{"formula": "B1 rubidium fluoride", "xc": "r2SCAN", "r2SCAN electronic dielectric constant": 2.06, "lab value": "electronic permittivity 1.93"}